orthorhombic Lu2Mo3O12 (Fmm2, #42) was studied in r2SCAN+D4, where its ρ_calc equals 5.18 g/cc and its formation energy with respect to competing phases equals 91 meV per atom.
K2NiCoCl6 (P4/mmm) was studied in r2SCAN+U+rVV10, where its ρ_calc equals 3.02 g/cc and its formation energy with respect to competing phases equals 37 meV per atom.
hexagonal Sm2ReOs3 (P63/mmc, #194) was studied in GGA-PBE, where its ρ_calc equals 15.60 g/cc and its N(EF) equals 1.11 per eV per atom.
tetragonal CeFeSi3 (I4mm, #107) was studied in r²SCAN, where its ρ_calc equals 5.78 g/cc, its formation energy with respect to competing phases equals 9 meV per atom, its cohesive energy (E_coh) equals 5.04 eV per atom and its N(EF) equals 0.51 per eV per atom.
tetragonal KNa2CrF6 (P4mm, #99) was studied in r2SCAN+U, where its ρ_calc equals 3.02 g/cc and its formation energy with respect to competing phases equals 181 meV per atom.
orthorhombic TlF (Cmcm, #63) was studied in GGA-PBE, where its ρ_calc equals 7.82 g/cc, its formation energy with respect to competing phases equals 29 meV per atom and its cohesive energy (E_coh) equals 3.28 eV per atom. Measurements on TlF (Pbcm) find a density of 8.36 g/cm³ (293 K) and a cohesive energy of 582 kJ/mol (heats of formation).
Within r2SCAN+rVV10, Na5AuSb2 (R-3m) is found to have a ρ_calc of 4.30 g/cc, a formation energy with respect to competing phases of 11 meV per atom and a cohesive energy (E_coh) of 2.41 eV per atom.
tetragonal La2MgSi2 (P4/mbm, #127) was studied in GGA-PBEsol, where its ρ_calc equals 4.86 g/cc and its N(EF) equals 0.45 per eV per atom.
Within r2SCAN+U, TiTcO4 (C2/m) is found to have a ρ_calc of 5.43 g/cc and a formation energy with respect to competing phases of 10 meV per atom.
cubic V4Mn3Cu (Im-3m, #229) (no spin) was studied in r²SCAN, where its ρ_calc equals 7.56 g/cc, its cohesive energy (E_coh) equals 4.04 eV per atom and its N(EF) equals 0.46 per eV per atom.
Within r2SCAN+rVV10, orthorhombic K2AuBi (Cmcm, #63) is found to have a ρ_calc of 5.84 g/cc, a formation energy with respect to competing phases of -23 meV per atom and a cohesive energy (E_coh) of 2.53 eV per atom.
Within r2SCAN+rVV10, hexagonal Ba2YbI6 (P-62m, #189) is found to have a ρ_calc of 5.85 g/cc, a formation energy with respect to competing phases of 36 meV per atom and a cohesive energy (E_coh) of 3.65 eV per atom.
Within r²SCAN, hexagonal La2Os2I (P63/mmc, #194) is found to have a ρ_calc of 8.92 g/cc, a cohesive energy (E_coh) of 5.78 eV per atom and a N(EF) of 1.20 per eV per atom.
orthorhombic BiCdO2I (Cmcm, #63) was studied in r2SCAN+rVV10, where its ρ_calc equals 7.74 g/cc, its formation energy with respect to competing phases equals 25 meV per atom and its cohesive energy (E_coh) equals 3.37 eV per atom.
rhombohedral LiBa4B3N6 (R3m, #160) was studied in r²SCAN, where its ρ_calc equals 4.54 g/cc, its formation energy with respect to competing phases equals -7 meV per atom and its cohesive energy (E_coh) equals 5.27 eV per atom. Experiment gives LiBa4B3N6 (cubic, Im-3m) a density of 4.564 g/cm³ (X-ray density).
Within r2SCAN+rVV10, triclinic Re3SbTe3 (P-1, #2) is found to have a ρ_calc of 10.28 g/cc and a cohesive energy (E_coh) of 4.94 eV per atom.
Within r²SCAN, orthorhombic Ag2CuF4 (Cmce, #64) is found to have a ρ_calc of 6.17 g/cc and a cohesive energy (E_coh) of 3.30 eV per atom.
tetragonal ZrTiFe2Sb2 (P-4m2, #115) was studied in r2SCAN+rVV10, where its ρ_calc equals 7.32 g/cc, its formation energy with respect to competing phases equals 87 meV per atom, its cohesive energy (E_coh) equals 4.78 eV per atom and its N(EF) equals 0.39 per eV per atom.
hexagonal UCu2Sn (P63/mmc, #194) was studied in GGA-PBE, where its ρ_calc equals 10.59 g/cc, its formation energy with respect to competing phases equals 31 meV per atom, its cohesive energy (E_coh) equals 4.14 eV per atom and its N(EF) equals 1.51 per eV per atom. In experiments on UCu2Sn (P63/mmc), the density is 10.72 g/cm³ (hexagonal).
rhombohedral TlAgO2 (R-3m, #166) was studied in r²SCAN, where its ρ_calc equals 8.78 g/cc, its formation energy with respect to competing phases equals -8 meV per atom, its cohesive energy (E_coh) equals 3.21 eV per atom and its N(EF) equals 0.13 per eV per atom.
Within r2SCAN+rVV10, orthorhombic Ca(OH)2 (Pmn21, #31) is found to have a ρ_calc of 2.42 g/cc and a cohesive energy (E_coh) of 4.54 eV per atom. Experimentally, Ca(OH)2 (P-3m1) has a cohesive energy of 2097.9 kJ/mol, or 4.3487 eV per atom (298 K, standard enthalpy of atomisation). Experimentally, Ca(OH)2 (phase not stated) has a density of 2.24 g/cm³ (hexagonal).
monoclinic Ca2NbWO6 (P21/c, #14) was studied in r²SCAN, where its ρ_calc equals 6.22 g/cc and its cohesive energy (E_coh) equals 6.37 eV per atom.
rhombohedral Na2CaMnCl6 (R-3, #148) was studied in r2SCAN+U, where its ρ_calc equals 2.36 g/cc and its formation energy with respect to competing phases equals 13 meV per atom.
Within r²SCAN, trigonal ordered BiTe0.5S0.5 (P3m1, #156) is found to have a ρ_calc of 7.39 g/cc, a formation energy with respect to competing phases of 19 meV per atom, a cohesive energy (E_coh) of 2.72 eV per atom and a N(EF) of 0.04 per eV per atom. Experimentally, BiTe0.5S0.5 (ingodite, P-3m1) has a density of 7.98 g/cm³ (from X-ray cell).